{"compound": "tetragonal Hf2Nb3Cu2", "space_group": "P4/nmm, #129", "method": "r²SCAN", "cell volume per atom [Å3/atom]": 17.3}
{"compound": "hexagonal Lu2ScGa3O9", "space_group": "P6_3cm, #185", "method": "r²SCAN", "cell volume per atom [Å3/atom]": 11.5}
{"compound": "hexagonal Rb2W3Mo3Te3Se3", "space_group": "P-6, #174", "method": "r2SCAN+rVV10", "cell volume per atom [Å3/atom]": 26.0}
{"compound": "ZnSc8Hf4Zr2N15", "space_group": "I4/m", "method": "r²SCAN", "cell volume per atom [Å3/atom]": 11.4}